First-principles data

| Crystal | Space group | System | Theory | Remark | Result |
|---|---|---|---|---|---|
| rhombohedral NbLiO3 | R3c, no. 161 | initially R3c | RPBE | doubtful: it includes the strain energy of another functional's geometry | energy relative to the R-3c structure -29.92 meV/atom |
| tetragonal Hf2SrPbO6 | P4/mmm, no. 123 | in the unit cell of BaSrHf2O6 | LDA | - | calculated band gap 3.24 eV |